Calculated properties

SnGe2SiO8 [Pm] / GGA-PBE (remark: doubtful: the cell and its end members may not have kept one structure) / energy of mixing from Ge3SiO8 and Sn3SiO8 in the P2/m structure: 28.02 meV/atom